rhombohedral ScInO3 (R-3) by PBEsol -> mean electronic relative permittivity 4.419, long-wavelength refractive index (mean over directions) 2.102, birefringence (extraordinary less ordinary index) -0.163
tetragonal RuPt2CuAl8 (P422), neutral ruthenium on the platinum site (next to 8 Al and 2 Cu), 24 atoms per supercell by HSEsol -> density of states within about 0.4 eV of the Fermi level 0.334 states/eV per atom
Ba2HgPSb (P21/m), (100) surface, 7.6 Å film by TASK -> computed band gap 1.15 eV
tetragonal YPtAu2 (I-4m2), neutral platinum on the yttrium site, 36 atoms per supercell by r2SCAN -> density of states within about 0.4 eV of the Fermi level 0.358 states/eV per atom
SnGeSTe (Pm), neutral Ge vacancy, 32-atom cell, from the pure elements by LDA (remark: doubtful: it includes the strain energy of another functional's geometry) -> formation energy -0.22 eV
tetragonal RhCu4Zn5 (P4/mmm) by r2SCAN+SOC (remark: doubtful: it includes the strain energy of another functional's geometry) -> formation energy -0.18 eV per atom
tetragonal PtPdNi2Si2 (P4mm) by rVV10 -> density of states within about 0.4 eV of the Fermi level 0.203 states/eV per atom
tetragonal LaCoGa6 (P4/mmm), indium-on-gallium substitution (next to 2 Co and 3 Ga), 1 of 24 replaced by vdW-DF3-opt1 (remark: doubtful: it includes the strain energy of another functional's geometry) -> substitution energy 0.49 eV